Al2BN3, 2D form, biaxial in-plane strain ε = +2% by GGA-PBE → E_vac − E_CBM 2.3 eV
Ga4Se3Te3, sheet, on the lattice of Sb4Se3Te3 by HSE (remark: doubtful: a control may not isolate what it is meant to, or may not be quite as described) → E_vac − E_CBM 4.8 eV
indium monoselenide (InSe), 2D form by HSE06@PBE → E_vac − E_CBM 4.0 eV
WSeTe, 2D form, biaxial in-plane strain ε = +1% by GGA-PBEsol (remark: doubtful) → E_vac − E_CBM 4.0 eV
Sb2S3, sheet by PBEsol+D3 → E_vac − E_CBM 5.2 eV
SnHgSeTe, 2D form, biaxial in-plane strain ε = +2.25% by DFT-LDA (remark: doubtful) → E_vac − E_CBM 4.6 eV
nickel dioxide (NiO2), 2D form, biaxial in-plane strain ε = -1.5% by WC → E_vac − E_CBM 6.9 eV
lead(II) oxide (PbO), 2D form by PBE0 → E_vac − E_CBM 1.4 eV